Relaxed structures from a DFT study of Ga on Hf's site near the interface of amorphous HfO2 on amorphous In3GaZn2O8

They can include metastable forms and reference structures, such as a clean host or a free molecule. Learned potentials proposed many of the starting structures, and made any amorphous part.

A periodic cell (Ga11Hf39In30O160Zn20, net moment 1 μB), relaxed in r2SCAN:
260
Lattice="11 0 0 0 11 0 0 0 26.6804" pbc="T T T"
O 4.371 5.702 0.333
In 1.736 9.223 0.26
O 5.084 10.98 0.512
Ga 0.865 4.057 0.728
O 3.484 8.229 0.726
In 9.65 1.816 0.941
O 10.525 5.365 0.905
Zn 5.087 1.85 1.077
O 0.405 7.768 1.126
O 7.02 5.273 1.426
Zn 6.916 7.362 1.422
O 7.43 9.633 1.478
O 8.863 7.314 1.578
In 9.626 9.366 1.786
O 0.596 2.59 1.902
O 0.715 10.196 1.895
In 1.897 0.935 1.978
O 1.955 5.028 1.974
In 4.878 9.481 1.958
In 3.669 6.479 2.108
Zn 7.236 0.401 2.27
In 8.897 5.242 2.34
O 3.586 2.141 2.411
Ga 0.741 6.43 2.397
O 9.25 0.387 2.471
O 6.438 2.256 2.504
Zn 5.933 4.1 2.457
O 9.158 3.178 2.762
O 5.397 7.584 2.76
O 3.141 10.389 2.93
Zn 3.038 3.775 3.298
O 2.122 7.315 3.29
O 4.609 4.999 3.473
O 5.798 10.692 3.536
O 10.517 5.9 3.664
In 1.546 9.227 3.697
Zn 4.255 0.838 3.827
O 10.271 9.07 3.883
Zn 7.757 2.424 3.964
In 0.001 3.374 3.984
O 7.895 5.611 4.238
O 0.698 1.269 4.257
In 9.955 0.112 4.506
In 5.775 6.568 4.667
In 9.247 7.36 4.671
O 1.864 3.933 4.79
O 8.015 0.682 4.939
O 7.29 8.084 4.883
In 6.647 9.935 5.323
O 3.504 1.342 5.477
O 9.792 3.646 5.642
O 7.046 3.093 5.67
O 3.841 6.909 5.674
O 1.852 9.297 5.753
Ga 8.087 4.645 5.858
In 1.542 1.162 6.224
In 2.608 5.263 6.216
O 4.748 9.711 6.331
O 6.317 5.507 6.375
O 10.661 0.042 6.514
Ga 3.358 8.468 6.522
O 9.903 7.937 6.553
Ga 4.263 0.418 6.895
In 7.63 1.431 6.947
Zn 5.498 3.594 6.877
Zn 0.323 9.174 6.974
O 7.463 10.36 7.209
O 5.569 1.576 7.421
O 8.822 5.319 7.444
O 3.821 4.237 7.506
O 1.011 5.531 7.471
In 10.571 3.979 7.67
O 2.736 0.308 7.892
O 0.85 2.26 7.917
Ga 9.139 7.06 7.939
O 9.066 2.328 8.089
Zn 6.364 6.069 8.185
O 2.84 8.096 8.258
In 10.308 0.581 8.56
O 6.332 4.087 8.811
O 7.533 7.565 8.754
O 0.496 9.767 8.854
Zn 1.468 6.725 8.97
In 7.03 9.689 9.104
Zn 2.136 1.943 9.343
O 10.406 7.024 9.287
Zn 5.415 1.312 9.429
In 2.643 9.8 9.514
In 4.311 4.47 9.56
O 4.979 10.378 9.607
O 7.283 1.193 9.736
O 9.055 10.036 9.737
In 8.006 3.346 9.767
O 10.029 4.243 9.804
O 5.271 6.443 9.839
O 3.985 2.449 9.889
O 2.646 5.647 10.238
Ga 10.507 8.8 10.246
O 10.418 1.218 10.512
O 2.307 0.462 10.727
O 1.337 8.024 10.695
Ga 9.786 5.91 10.78
In 6.998 7.079 11.022
In 3.745 7.202 11.117
O 1.65 2.965 11.195
O 7.991 5.264 11.187
O 6.69 9.131 11.198
In 8.535 0.556 11.28
O 9.154 7.66 11.337
In 10.597 3.043 11.596
O 3.543 9.168 11.586
Ga 5.161 10.129 11.586
Zn 0.751 0.386 11.822
O 8.482 2.694 11.789
In 3.553 1.924 11.928
O 4.074 4.083 12.104
In 2.037 4.786 12.117
O 10.787 9.696 12.057
O 5.437 0.916 12.243
O 10.875 5.258 12.172
O 5.384 6.805 12.562
In 1.325 8.357 12.77
Zn 8.032 4.212 12.922
O 10.792 1.498 13.135
In 9.115 8.791 13.105
O 8.143 10.749 13.141
O 2.557 6.598 13.179
Ga 4.988 5.134 13.273
O 2.609 0.986 13.564
O 5.221 9.864 13.642
O 6.42 4.209 13.891
O 10.692 7.523 13.876
O 1.2 3.913 13.958
O 7.713 7.721 14.115
Zn 5.854 8.061 14.066
Hf 6.329 0.481 14.233
Zn 3.397 10.347 14.312
O 9.256 4.533 14.402
Hf 10.969 5.609 14.355
Zn 9.698 0.667 14.641
O 2.222 8.784 14.644
Hf 1.146 2 14.658
O 4.282 5.345 14.991
O 5.224 2.034 15.1
Hf 3.111 7.023 15.346
O 0.388 10.883 15.347
O 7.988 0.635 15.468
O 10.421 2.356 15.673
Zn 8.254 6.825 15.676
O 4.836 8.036 15.729
O 1.441 5.941 15.815
Hf 5.774 4.01 15.851
O 5.726 10.766 16.095
O 2.409 2.363 16.203
O 3.058 10.741 16.242
O 9.939 5.975 16.277
Hf 9.348 3.846 16.385
O 6.827 5.63 16.44
O 7.501 3.012 16.47
Hf 1.341 9.736 16.64
Hf 4.259 1.279 16.772
O 7.555 8.119 17.092
O 2.404 7.844 17.25
O 4.429 3.577 17.318
Hf 5.693 9.112 17.274
Hf 7.758 1.075 17.403
O 10.709 8.331 17.419
O 0.176 4.167 17.561
Hf 0.634 6.474 17.656
O 9.386 10.773 17.747
Hf 2.123 3.388 17.878
O 5.898 1.491 18.056
O 8.672 4.775 18.202
O 9.257 2.217 18.261
Hf 6.902 6.221 18.363
O 5.241 7.437 18.444
Hf 8.974 8.9 18.398
O 1.299 10.683 18.444
O 4.301 9.949 18.554
O 3.385 1.897 18.654
O 2.171 5.263 18.708
O 7.048 10.154 18.658
O 0.919 2.194 19.054
Hf 10.546 0.605 19.227
O 6.057 4.759 19.23
Hf 5.279 2.929 19.43
Hf 3.565 8.173 19.432
Hf 10.201 3.693 19.452
O 10.669 5.873 19.499
O 8.322 7.213 19.492
O 1.465 7.745 19.759
Hf 2.633 0.574 20.012
O 10.014 9.527 20.029
Ga 5.887 10.498 20.221
O 6.913 2.488 20.444
O 4.663 0.932 20.637
O 9.931 1.947 20.718
O 8.797 4.468 20.717
Hf 1.545 5.806 20.653
O 3.614 6.537 20.667
O 2.731 9.662 20.797
O 5.068 8.913 20.908
O 0.723 0.179 20.961
O 0.603 3.976 21.022
O 4.356 3.647 21.131
Hf 9.287 6.341 21.139
Hf 0.693 9.087 21.23
O 7.234 10.632 21.46
O 2.42 1.856 21.632
O 0.093 6.955 21.887
Hf 7.531 3.477 21.977
Hf 0.457 2.1 22.052
O 8.044 7.608 22.104
Hf 4.407 5.445 22.222
O 6.431 5.2 22.339
Hf 4.232 2.08 22.623
O 2.269 5.61 22.551
Hf 3.929 9.088 22.599
Hf 8.182 9.538 22.672
O 1.972 8.524 22.844
O 10.233 9.407 22.791
O 8.854 5.335 23.077
O 4.24 10.985 23.102
O 6.232 2.349 23.235
O 8.909 2.589 23.283
O 4.816 7.314 23.295
O 4.055 3.999 23.613
O 0.657 0.633 23.707
O 0.484 3.207 23.785
Hf 7.256 6.579 23.794
Hf 1.367 6.834 23.843
O 7.248 8.641 24.266
O 8.631 10.907 24.268
O 3.247 1.79 24.527
Hf 9.761 4.153 24.511
Hf 7.546 1.695 24.683
Hf 10.523 10.225 24.684
O 6.151 0.184 24.927
O 10.93 5.873 24.899
O 3.765 9.164 24.866
O 5.768 5.738 24.992
O 2.815 6.267 25.07
O 0.588 8.472 25.243
Hf 4.149 0.086 25.255
Hf 1.215 1.858 25.26
O 8.097 3.49 25.509
O 8.393 6.285 25.488
Hf 3.905 4.274 25.587
Hf 4.504 7.344 25.596
Hf 7.292 9.874 26.079
O 10.869 0.547 26.187
O 10.644 3.099 26.176
O 9.299 9.131 26.214
O 5.338 3.099 26.327
O 2.213 3.468 26.281
Zn 6.802 4.668 26.3
Hf 10.033 7.085 26.349
O 2.407 0.287 26.503
O 7.949 0.944 26.649
O 6.052 8.262 26.566

A periodic cell (Ga11Hf39In30O160Zn20, net moment 1 μB), relaxed in r2SCAN:
260
Lattice="11 0 0 0 11 0 0 0 26.6804" pbc="T T T"
In 1.665 9.253 0.221
O 4.302 5.692 0.326
O 5.005 0.029 0.539
O 3.404 8.239 0.716
Ga 0.819 4.061 0.752
In 9.601 1.798 0.932
O 10.496 5.377 0.908
Zn 5.03 1.894 1.103
O 0.376 7.775 1.112
O 6.969 5.291 1.443
Zn 6.881 7.383 1.445
O 7.404 9.636 1.474
O 8.831 7.326 1.573
In 9.585 9.379 1.772
O 0.544 2.589 1.911
In 4.818 9.481 1.935
O 0.665 10.206 1.88
In 1.848 0.943 2.009
O 1.911 5.023 2.004
In 3.625 6.481 2.103
Zn 7.184 0.404 2.255
In 8.859 5.25 2.329
O 3.536 2.152 2.432
Ga 0.701 6.44 2.392
O 9.202 0.397 2.476
O 6.398 2.267 2.517
Zn 5.908 4.115 2.496
O 9.116 3.187 2.759
O 5.343 7.594 2.765
O 3.095 10.395 2.933
Zn 3 3.785 3.32
O 2.081 7.317 3.292
O 4.568 5.01 3.489
O 5.76 10.686 3.523
O 10.48 5.907 3.66
In 1.505 9.227 3.691
Zn 4.226 0.834 3.824
O 10.24 9.078 3.876
Zn 7.731 2.421 3.968
In 10.966 3.382 3.975
O 0.673 1.265 4.247
O 7.864 5.614 4.236
In 9.925 0.115 4.506
In 5.744 6.578 4.667
In 9.217 7.367 4.666
O 1.827 3.913 4.819
O 7.987 0.684 4.948
O 7.262 8.092 4.871
In 6.618 9.944 5.313
O 3.483 1.348 5.475
O 9.774 3.654 5.641
O 7.034 3.094 5.681
O 3.817 6.911 5.678
O 1.828 9.293 5.749
Ga 8.069 4.65 5.856
In 1.524 1.184 6.215
In 2.595 5.261 6.217
O 4.724 9.715 6.324
O 6.3 5.513 6.37
O 10.647 0.052 6.511
O 9.884 7.941 6.546
Ga 3.335 8.473 6.519
Ga 4.24 0.42 6.891
Zn 5.483 3.595 6.873
In 7.615 1.429 6.965
Zn 0.303 9.181 6.97
O 7.438 10.353 7.205
O 5.55 1.576 7.414
O 8.808 5.319 7.447
O 3.808 4.235 7.508
O 1.003 5.542 7.472
In 10.569 3.986 7.66
O 2.716 0.316 7.892
O 0.846 2.268 7.921
Ga 9.143 7.058 7.939
O 9.07 2.331 8.085
Zn 6.364 6.069 8.178
O 2.841 8.101 8.264
In 10.315 0.588 8.558
O 6.329 4.088 8.805
O 7.537 7.561 8.756
O 0.493 9.768 8.854
Zn 1.471 6.734 8.969
In 7.019 9.68 9.097
Zn 2.138 1.944 9.346
O 10.415 7.031 9.282
Zn 5.405 1.309 9.42
In 2.635 9.808 9.513
In 4.31 4.47 9.559
O 4.957 10.379 9.604
O 7.276 1.206 9.7
O 9.051 10.035 9.731
In 8.015 3.366 9.752
O 10.049 4.25 9.796
O 5.279 6.436 9.833
O 3.986 2.45 9.892
O 2.652 5.662 10.239
Ga 10.516 8.807 10.255
O 10.433 1.208 10.517
O 2.319 0.462 10.742
O 1.341 8.032 10.707
Ga 9.812 5.917 10.778
In 7.019 7.074 11.009
In 3.77 7.212 11.102
In 8.524 0.571 11.243
O 1.664 2.972 11.197
O 8.016 5.269 11.168
O 6.647 9.103 11.171
O 9.177 7.672 11.337
In 10.614 3.043 11.58
O 3.54 9.164 11.624
Ga 5.149 10.135 11.579
Zn 0.767 0.401 11.842
O 8.502 2.699 11.766
In 3.571 1.927 11.938
O 4.07 4.088 12.093
In 2.044 4.803 12.113
O 10.82 9.707 12.08
O 5.445 0.896 12.238
O 10.885 5.254 12.179
O 5.406 6.786 12.551
In 1.377 8.379 12.789
Zn 8.081 4.226 12.902
O 8.084 10.713 13.043
In 9.149 8.812 13.103
O 10.844 1.53 13.157
O 2.603 6.613 13.204
Ga 5.009 5.116 13.256
O 2.643 1.014 13.597
O 5.225 9.863 13.686
O 6.427 4.12 13.796
O 10.736 7.531 13.877
O 1.254 3.957 13.974
Zn 5.882 8.056 14.017
O 7.739 7.721 14.076
Hf 6.383 0.424 14.231
O 9.227 4.617 14.411
Hf 0.002 5.616 14.377
Zn 3.413 10.388 14.377
Zn 9.8 0.738 14.67
Hf 1.206 2.054 14.699
O 2.26 8.792 14.704
O 4.348 5.314 14.999
O 5.233 1.955 15.081
Hf 3.179 6.999 15.338
O 8.112 0.413 15.407
O 0.531 10.986 15.379
Zn 8.308 6.73 15.561
O 10.442 2.439 15.668
O 4.921 8.004 15.713
Hf 5.858 3.91 15.768
O 1.512 5.962 15.839
O 2.489 2.391 16.242
O 5.847 10.779 16.187
O 10.015 5.968 16.262
O 3.167 10.714 16.348
O 7.52 2.809 16.368
Hf 9.277 3.884 16.433
O 6.997 5.457 16.38
Hf 1.373 9.75 16.655
Hf 4.376 1.245 16.837
O 7.661 7.947 17.063
Hf 7.878 0.922 17.33
O 4.691 3.425 17.346
O 2.551 7.852 17.321
Hf 5.874 8.97 17.258
O 10.836 8.291 17.358
O 0.177 4.133 17.589
O 9.616 10.701 17.622
Hf 0.628 6.399 17.659
Hf 2.074 3.323 17.938
O 8.653 4.65 18.233
O 6.016 1.314 18.32
O 9.286 2.076 18.278
Hf 7.119 6.041 18.347
Hf 9.079 8.854 18.329
O 5.312 7.407 18.429
O 7.309 10.099 18.439
O 1.435 10.617 18.492
O 3.421 1.865 18.682
O 2.212 5.228 18.708
O 4.638 9.898 18.766
O 0.927 2.132 19.069
Hf 10.603 0.544 19.226
Hf 3.505 8.097 19.228
O 5.981 4.879 19.339
Hf 10.095 3.655 19.442
Hf 5.296 3.035 19.461
O 10.693 5.86 19.513
O 8.381 7.219 19.5
O 1.444 7.746 19.771
Ga 5.98 10.959 19.804
O 10.072 9.521 19.956
Hf 2.709 0.544 20.086
O 6.902 2.572 20.504
Hf 1.53 5.784 20.638
O 3.655 6.646 20.618
O 4.664 1.022 20.721
O 9.943 1.875 20.727
O 8.796 4.474 20.766
O 3.026 9.573 20.782
O 0.818 0.106 20.984
O 0.58 3.964 21.001
O 4.286 3.706 21.114
O 7.267 10.737 21.113
Hf 9.299 6.345 21.152
Hf 0.667 9.061 21.257
O 2.4 1.885 21.64
O 0.093 6.947 21.908
O 5.854 9.191 21.928
Hf 0.446 2.104 22.054
Hf 7.519 3.535 22.055
Hf 4.393 5.516 22.179
O 8.071 7.58 22.151
O 6.399 5.234 22.389
O 2.277 5.657 22.516
Hf 4.188 2.167 22.647
Hf 7.862 9.53 22.588
Hf 3.932 9.18 22.709
O 10.065 9.415 22.695
O 1.915 8.587 22.861
O 8.828 5.302 23.096
O 4.075 0.101 23.165
O 6.19 2.369 23.258
O 8.865 2.591 23.334
O 4.704 7.324 23.319
O 4.046 4.077 23.597
O 0.607 0.629 23.688
O 0.431 3.211 23.789
Hf 7.27 6.562 23.841
Hf 1.337 6.859 23.828
O 8.492 10.887 24.18
O 7.207 8.584 24.329
O 3.213 1.915 24.591
Hf 9.716 4.164 24.561
Hf 10.402 10.213 24.57
Hf 7.489 1.694 24.702
O 6.08 0.174 24.929
O 10.917 5.883 24.892
O 3.736 9.217 24.878
O 5.757 5.789 25.029
O 2.766 6.278 25.071
O 0.516 8.485 25.205
Hf 4.083 0.167 25.292
Hf 1.132 1.855 25.265
O 8.404 6.216 25.513
O 8.044 3.481 25.55
Hf 3.823 4.259 25.573
Hf 4.457 7.344 25.602
O 10.761 0.529 26.121
Hf 7.24 9.858 26.074
O 10.595 3.089 26.197
O 9.242 9.128 26.184
O 5.283 3.11 26.326
O 2.134 3.482 26.291
Zn 6.729 4.654 26.327
Hf 10.017 7.103 26.336
O 2.323 0.322 26.5
O 7.896 0.921 26.644
O 5.96 8.3 26.625

A periodic cell (Ga11Hf39In30O160Zn20, net moment 1 μB), relaxed in r2SCAN:
260
Lattice="11 0 0 0 11 0 0 0 26.6804" pbc="T T T"
In 1.679 9.246 0.236
O 4.32 5.704 0.328
O 5.037 0.008 0.519
Ga 0.835 4.069 0.73
O 3.436 8.251 0.702
In 9.62 1.814 0.932
O 10.498 5.379 0.894
Zn 5.056 1.877 1.083
O 0.372 7.785 1.109
O 6.987 5.291 1.432
Zn 6.892 7.382 1.428
O 7.403 9.649 1.471
O 8.838 7.331 1.579
In 9.593 9.379 1.774
O 0.562 2.598 1.9
In 4.837 9.491 1.946
O 0.679 10.212 1.884
In 1.863 0.948 1.995
O 1.92 5.036 1.983
In 3.636 6.491 2.1
Zn 7.204 0.409 2.275
In 8.871 5.253 2.331
O 3.554 2.154 2.415
Ga 0.708 6.446 2.383
O 9.218 0.399 2.47
O 6.41 2.268 2.511
Zn 5.912 4.114 2.469
O 9.13 3.19 2.757
O 5.359 7.598 2.756
O 3.108 10.401 2.93
Zn 3.011 3.791 3.299
O 2.09 7.331 3.275
O 4.58 5.013 3.474
O 5.767 10.696 3.532
O 10.492 5.912 3.655
In 1.513 9.238 3.693
Zn 4.231 0.847 3.825
O 10.247 9.082 3.877
Zn 7.737 2.433 3.966
In 10.977 3.386 3.977
O 0.678 1.272 4.25
O 7.873 5.616 4.235
In 9.931 0.121 4.505
In 5.751 6.577 4.662
In 9.223 7.37 4.663
O 1.84 3.932 4.797
O 7.992 0.688 4.941
O 7.266 8.094 4.867
In 6.623 9.943 5.319
O 3.483 1.347 5.478
O 9.777 3.655 5.64
O 7.035 3.097 5.678
O 3.818 6.913 5.669
O 1.83 9.298 5.75
Ga 8.072 4.652 5.857
In 1.523 1.171 6.222
In 2.596 5.263 6.218
O 4.726 9.715 6.326
O 6.301 5.516 6.37
O 10.645 0.049 6.512
O 9.885 7.939 6.547
Ga 3.337 8.472 6.519
Ga 4.242 0.42 6.894
Zn 5.485 3.596 6.876
In 7.615 1.431 6.959
Zn 0.303 9.179 6.971
O 7.443 10.357 7.207
O 5.551 1.576 7.418
O 8.807 5.319 7.448
O 3.81 4.239 7.508
O 1.002 5.537 7.472
In 10.564 3.983 7.665
O 2.718 0.31 7.894
O 0.842 2.264 7.922
Ga 9.135 7.059 7.939
O 9.063 2.329 8.086
Zn 6.357 6.069 8.182
O 2.833 8.099 8.259
In 10.305 0.585 8.563
O 6.325 4.086 8.806
O 7.529 7.564 8.754
O 0.486 9.767 8.853
Zn 1.464 6.73 8.971
In 7.017 9.685 9.102
O 10.404 7.028 9.284
Zn 5.402 1.307 9.427
Zn 2.128 1.94 9.353
In 2.631 9.802 9.516
In 4.305 4.465 9.563
O 4.958 10.375 9.607
O 7.272 1.199 9.713
O 9.046 10.035 9.737
In 8.006 3.359 9.758
O 10.037 4.246 9.799
O 5.272 6.434 9.838
O 3.978 2.445 9.894
O 2.644 5.656 10.24
Ga 10.507 8.804 10.255
O 10.422 1.21 10.521
O 2.307 0.458 10.742
O 1.332 8.027 10.702
Ga 9.798 5.913 10.78
In 7.01 7.077 11.014
In 3.761 7.203 11.112
O 1.652 2.964 11.202
O 8.002 5.266 11.174
O 6.655 9.112 11.182
In 8.519 0.566 11.262
O 9.165 7.667 11.34
In 10.6 3.041 11.59
O 3.533 9.16 11.611
Ga 5.145 10.129 11.587
Zn 0.756 0.398 11.847
O 8.488 2.697 11.773
In 3.559 1.918 11.942
O 4.065 4.083 12.092
In 2.035 4.795 12.115
O 10.806 9.703 12.075
O 5.434 0.894 12.247
O 10.875 5.253 12.177
O 5.401 6.786 12.558
In 1.359 8.373 12.782
Zn 8.059 4.22 12.912
In 9.137 8.807 13.108
O 8.098 10.725 13.083
O 10.813 1.518 13.159
O 2.594 6.611 13.191
Ga 5.001 5.112 13.257
O 2.616 1 13.595
O 5.21 9.851 13.677
O 6.414 4.129 13.824
O 10.723 7.528 13.874
O 1.234 3.948 13.97
Zn 5.866 8.05 14.041
O 7.726 7.731 14.096
Hf 6.366 0.419 14.249
O 9.218 4.604 14.411
Hf 10.98 5.612 14.372
Zn 3.401 10.376 14.371
Zn 9.752 0.738 14.686
Hf 1.17 2.046 14.694
O 2.239 8.786 14.693
O 4.322 5.314 14.989
O 5.232 1.959 15.092
Hf 3.157 6.992 15.329
O 0.474 10.966 15.391
O 8.063 0.464 15.454
Zn 8.29 6.766 15.6
O 10.423 2.438 15.672
O 4.891 7.996 15.731
Hf 5.828 3.927 15.795
O 1.488 5.959 15.831
O 2.449 2.367 16.236
O 5.808 10.736 16.171
O 9.993 5.98 16.256
O 3.136 10.699 16.337
O 7.502 2.856 16.393
Hf 9.27 3.891 16.437
O 6.955 5.495 16.392
Hf 1.357 9.738 16.643
Hf 4.343 1.248 16.822
O 7.638 8.005 17.085
O 4.577 3.471 17.328
O 2.509 7.834 17.31
Hf 5.831 8.984 17.281
Hf 7.81 0.97 17.383
O 10.795 8.297 17.391
O 0.181 4.153 17.583
Hf 0.608 6.402 17.656
O 9.511 10.701 17.687
Hf 2.095 3.338 17.923
O 5.959 1.373 18.193
O 8.655 4.67 18.236
O 9.275 2.098 18.276
Hf 7.09 6.033 18.361
O 5.289 7.382 18.433
Hf 9.049 8.853 18.381
O 1.401 10.613 18.482
O 7.203 10.093 18.617
O 3.402 1.859 18.679
O 2.204 5.251 18.709
O 4.541 9.863 18.751
O 0.912 2.146 19.043
Hf 10.593 0.553 19.221
Hf 3.479 8.059 19.203
O 5.972 4.825 19.308
Hf 5.301 2.964 19.436
Hf 10.106 3.662 19.431
O 10.689 5.861 19.529
O 8.359 7.203 19.518
O 1.429 7.741 19.769
O 10.057 9.513 20.006
Hf 2.718 0.513 20.055
Ga 5.931 10.648 20.058
O 6.935 2.56 20.464
Hf 1.528 5.778 20.642
O 3.647 6.634 20.631
O 4.694 0.98 20.68
O 9.954 1.87 20.727
O 8.824 4.469 20.781
O 2.998 9.546 20.774
O 0.826 0.104 20.971
O 0.603 3.953 20.996
O 4.319 3.668 21.117
Hf 9.301 6.346 21.16
Hf 0.712 9.054 21.247
O 7.349 10.958 21.321
O 5.828 9.339 21.539
O 2.429 1.854 21.618
O 0.1 6.961 21.918
Hf 0.475 2.091 22.034
Hf 7.519 3.517 22.024
O 8.05 7.599 22.128
Hf 4.4 5.48 22.165
O 6.41 5.223 22.358
O 2.282 5.648 22.522
Hf 4.21 2.139 22.637
Hf 7.983 9.543 22.604
Hf 4.007 9.144 22.651
O 10.082 9.415 22.729
O 1.974 8.575 22.853
O 4.138 0.061 23.139
O 8.821 5.333 23.108
O 6.204 2.376 23.251
O 8.879 2.595 23.312
O 4.816 7.319 23.273
O 4.047 4.053 23.593
O 0.627 0.626 23.689
O 0.458 3.203 23.769
Hf 7.229 6.588 23.806
Hf 1.353 6.865 23.826
O 8.534 10.901 24.213
O 7.175 8.653 24.26
Hf 9.746 4.154 24.52
O 3.227 1.871 24.563
Hf 10.437 10.226 24.61
Hf 7.51 1.712 24.694
O 3.788 9.188 24.835
O 6.101 0.204 24.926
O 10.915 5.888 24.884
O 5.746 5.759 25.014
O 2.794 6.287 25.053
O 0.537 8.491 25.208
Hf 4.104 0.134 25.268
Hf 1.167 1.858 25.255
O 8.078 3.504 25.532
O 8.361 6.311 25.5
Hf 3.864 4.272 25.569
Hf 4.479 7.347 25.601
O 10.799 0.541 26.14
Hf 7.252 9.886 26.071
O 10.62 3.097 26.176
O 9.251 9.14 26.186
O 5.311 3.113 26.323
O 2.167 3.486 26.276
Zn 6.769 4.673 26.309
Hf 10.007 7.102 26.327
O 2.354 0.303 26.49
O 7.915 0.943 26.642
O 6.01 8.283 26.584
